compound, symmetry, system, theory, remark, result
BaIn₆Sn₂, "P4/mmm, No. 123", -, PET-OMAD-S (machine-learned potential), doubtful: it relaxed to a cell whose proportions differ from the given one's by over 8%, shear modulus (Hill average) 5.91 GPa; Young's modulus (Hill average) 16.84 GPa; elastic constant C11 42.54 GPa; elastic constant C12 30.57 GPa; elastic constant C13 37.18 GPa; elastic constant C33 47.00 GPa
Mg2TaPt4Si3, P-4m2, -, PET-OMat-S (machine-learned potential), -, shear modulus (Hill average) 19.55 GPa; Young's modulus (Hill average) 56.12 GPa; elastic constant C11 155.9 GPa; elastic constant C12 122.9 GPa; elastic constant C13 141.5 GPa; elastic constant C33 229.6 GPa
Hf₅MoC₆, "C2/m, No. 12", -, PET-OMAD-S (machine-learned potential), -, shear modulus (Hill average) 162.1 GPa; Young's modulus (Hill average) 398.8 GPa; Poisson's ratio (Hill average) 0.230; longitudinal speed of sound in a polycrystal 6.098 km/s; transverse speed of sound in a polycrystal 3.612 km/s; elastic Debye temperature 523.0 K
Mo₃Al, "Fm-3m, No. 225", -, PET-OMat-S (machine-learned potential), -, shear modulus (Hill average) 54.72 GPa; Young's modulus (Hill average) 151.2 GPa; elastic constant C11 249.7 GPa; elastic constant C12 195.3 GPa; elastic constant C44 87.14 GPa; Poisson's ratio (Hill average) 0.382
K5AuBi2, R-3m, -, PBEsol, -, shear modulus (Hill average) 5.30 GPa; Young's modulus (Hill average) 14.29 GPa; elastic constant C11 29.09 GPa; elastic constant C12 13.77 GPa; elastic constant C13 3.97 GPa
Sc₄PSeS₂, "P2/m, No. 10", -, PET-OMat-S (machine-learned potential), -, shear modulus (Hill average) 52.31 GPa; Young's modulus (Hill average) 131.6 GPa; Poisson's ratio (Hill average) 0.258; longitudinal speed of sound in a polycrystal 6.404 km/s; transverse speed of sound in a polycrystal 3.657 km/s; elastic Debye temperature 455.2 K
CoPt5, C2/m, -, PET-OMat-S (machine-learned potential), -, shear modulus (Hill average) 71.86 GPa; Young's modulus (Hill average) 194.6 GPa; Poisson's ratio (Hill average) 0.354; longitudinal speed of sound in a polycrystal 4.078 km/s; transverse speed of sound in a polycrystal 1.940 km/s; elastic Debye temperature 263.5 K
CdHg₃S₃Te, "R3m, No. 160", -, PBEsol, -, shear modulus (Hill average) 14.45 GPa; Young's modulus (Hill average) 39.77 GPa; elastic constant C11 76.06 GPa; elastic constant C12 42.73 GPa; elastic constant C13 40.50 GPa; elastic constant C33 84.48 GPa
Li₂NbVS₄, "P-6m2, No. 187", -, r2SCAN, -, shear modulus (Hill average) 61.80 GPa; Young's modulus (Hill average) 149.4 GPa; elastic constant C11 199.1 GPa; elastic constant C12 52.59 GPa; elastic constant C13 34.27 GPa
Cs₃MnCl₅, "I4/mcm, No. 140", -, PBEsol, -, shear modulus (Hill average) 7.28 GPa; Young's modulus (Hill average) 18.42 GPa; elastic constant C11 18.76 GPa; elastic constant C12 8.24 GPa; elastic constant C13 10.79 GPa; elastic constant C33 21.57 GPa
C₁₂H₈N₂O₄, "P-1, No. 2", -, r2SCAN+D3(BJ), -, shear modulus (Hill average) 14.52 GPa; Young's modulus (Hill average) 37.20 GPa; Poisson's ratio (Hill average) 0.281
WZrSTe₃, "P3m1, No. 156", -, r2SCAN+rVV10, -, shear modulus (Hill average) 21.91 GPa; Young's modulus (Hill average) 54.07 GPa; elastic constant C11 91.80 GPa; elastic constant C12 25.64 GPa; elastic constant C13 14.84 GPa; elastic constant C33 39.64 GPa
tetradymite-type Bi2SeTe2, R-3m, -, rVV10, -, shear modulus (Hill average) 19.67 GPa; Young's modulus (Hill average) 49.64 GPa; elastic constant C11 72.22 GPa; elastic constant C12 20.04 GPa; elastic constant C13 23.80 GPa; elastic constant C33 41.64 GPa
Sr₂NF, "Fd-3m, No. 227", -, SevenNet-l3i5+D3(BJ) (machine-learned potential), -, shear modulus (Hill average) 35.12 GPa; Young's modulus (Hill average) 87.50 GPa; elastic constant C11 102.0 GPa; elastic constant C12 35.04 GPa; elastic constant C44 36.27 GPa; Poisson's ratio (Hill average) 0.246
Fe₅NiPt₆, "Immm, No. 71", -, SevenNet-l3i5 (machine-learned potential), not the ground state, shear modulus (Hill average) 46.08 GPa; Young's modulus (Hill average) 129.0 GPa; Poisson's ratio (Hill average) 0.400; longitudinal speed of sound in a polycrystal 4.284 km/s; transverse speed of sound in a polycrystal 1.749 km/s; elastic Debye temperature 245.4 K
TiVHf2S8, P-3m1, -, rVV10, -, shear modulus (Hill average) 25.61 GPa; Young's modulus (Hill average) 63.60 GPa; elastic constant C11 132.0 GPa; elastic constant C12 32.63 GPa; elastic constant C13 13.45 GPa; elastic constant C33 44.15 GPa
Hf2CoCu3Al2, P3m1, -, MACE-MPA-0 (machine-learned potential), -, shear modulus (Hill average) 69.03 GPa; Young's modulus (Hill average) 178.0 GPa; elastic constant C11 236.8 GPa; elastic constant C12 97.85 GPa; elastic constant C13 86.12 GPa; elastic constant C33 253.0 GPa
IrMgIn₃, "Pm-3m, No. 221", -, PET-OMat-S (machine-learned potential), -, shear modulus (Hill average) 17.60 GPa; Young's modulus (Hill average) 47.89 GPa; elastic constant C11 143.3 GPa; elastic constant C12 14.20 GPa; elastic constant C44 4.27 GPa; Poisson's ratio (Hill average) 0.360
ScPd₅In₂, "I4/mmm, No. 139", -, PET-OMat-S (machine-learned potential), -, shear modulus (Hill average) 45.25 GPa; Young's modulus (Hill average) 121.3 GPa; elastic constant C11 173.5 GPa; elastic constant C12 86.41 GPa; elastic constant C13 115.8 GPa; elastic constant C33 158.5 GPa
Sc₄AgHg₂In, "R-3m, No. 166", -, PET-OMat-S (machine-learned potential), -, shear modulus (Hill average) 30.98 GPa; Young's modulus (Hill average) 81.58 GPa; elastic constant C11 129.7 GPa; elastic constant C12 53.90 GPa; elastic constant C13 40.69 GPa; elastic constant C33 138.1 GPa
TiPtS2Se2, P-3m1, -, r2SCAN+rVV10, -, shear modulus (Hill average) 24.36 GPa; Young's modulus (Hill average) 60.67 GPa; elastic constant C11 137.9 GPa; elastic constant C12 41.36 GPa; elastic constant C13 18.90 GPa; elastic constant C33 29.27 GPa
Y₂Pt₆B, "Fm-3m, No. 225", -, PET-MAD-S 1.6 (machine-learned potential), doubtful: the cell is unstable against strain in DFT, shear modulus (Hill average) 11.26 GPa; Young's modulus (Hill average) 33.02 GPa; elastic constant C11 236.8 GPa; elastic constant C12 130.8 GPa; elastic constant C44 0.59 GPa; Poisson's ratio (Hill average) 0.467
Zr₄HfCrN₆, "C2/m, No. 12", -, MACE-MPA-0 (machine-learned potential), -, shear modulus (Hill average) 82.66 GPa; Young's modulus (Hill average) 212.1 GPa; Poisson's ratio (Hill average) 0.283; longitudinal speed of sound in a polycrystal 6.127 km/s; transverse speed of sound in a polycrystal 3.370 km/s; elastic Debye temperature 476.6 K
AgHg₂AlSe₂S₂, "P1, No. 1", -, PET-OMAD-S (machine-learned potential), -, shear modulus (Hill average) 16.44 GPa; Young's modulus (Hill average) 45.02 GPa; Poisson's ratio (Hill average) 0.369; longitudinal speed of sound in a polycrystal 3.516 km/s; transverse speed of sound in a polycrystal 1.601 km/s; elastic Debye temperature 184.9 K
Cs2N3I, P4/mbm, -, PBEsol, -, shear modulus (Hill average) 8.43 GPa; Young's modulus (Hill average) 21.30 GPa; elastic constant C11 27.02 GPa; elastic constant C12 10.43 GPa; elastic constant C13 9.09 GPa
LiTiRhPb, "F-43m, No. 216", constrained to the LiZrRhPb lattice, PET-OMat-S (machine-learned potential), -, shear modulus (Hill average) 27.36 GPa; Young's modulus (Hill average) 73.84 GPa; elastic constant C11 110.3 GPa; elastic constant C12 67.56 GPa; elastic constant C44 32.24 GPa; Poisson's ratio (Hill average) 0.350
VMo₂NbSe₈, "P2/m, No. 10", -, PET-OMAD-S (machine-learned potential), -, shear modulus (Hill average) 66.75 GPa; Young's modulus (Hill average) 160.0 GPa; Poisson's ratio (Hill average) 0.199; longitudinal speed of sound in a polycrystal 5.012 km/s; transverse speed of sound in a polycrystal 3.073 km/s; elastic Debye temperature 378.9 K
Au₂Ag₃, "R-3m, No. 166", -, SevenNet-l3i5 (machine-learned potential), -, shear modulus (Hill average) 19.17 GPa; Young's modulus (Hill average) 54.47 GPa; elastic constant C11 143.2 GPa; elastic constant C12 104.3 GPa; elastic constant C13 94.72 GPa; elastic constant C33 151.6 GPa
Hg5SeTe4, I-4m2, -, Stillinger-Weber (force field), -, shear modulus (Hill average) 15.04 GPa; Young's modulus (Hill average) 40.51 GPa; elastic constant C11 65.96 GPa; elastic constant C12 29.48 GPa; elastic constant C13 36.50 GPa; elastic constant C33 58.80 GPa
Ti3VN4, Cmmm, -, GFN1-xTB (tight binding), -, shear modulus (Hill average) 109.5 GPa; Young's modulus (Hill average) 282.8 GPa; Poisson's ratio (Hill average) 0.292; longitudinal speed of sound in a polycrystal 7.812 km/s; transverse speed of sound in a polycrystal 4.237 km/s; elastic Debye temperature 689.0 K
PdPtAgZn, "I4/mmm, No. 139", -, PET-OMAD-S (machine-learned potential), -, shear modulus (Hill average) 51.63 GPa; Young's modulus (Hill average) 140.0 GPa; elastic constant C11 217.4 GPa; elastic constant C12 120.0 GPa; elastic constant C13 148.9 GPa; elastic constant C33 190.0 GPa
TiNb₄Mo, "F-43m, No. 216", constrained to the TiV₄Mo lattice, PET-OMat-S (machine-learned potential), -, shear modulus (Hill average) 70.87 GPa; Young's modulus (Hill average) 200.8 GPa; elastic constant C11 460.7 GPa; elastic constant C12 374.2 GPa; elastic constant C44 98.67 GPa; Poisson's ratio (Hill average) 0.417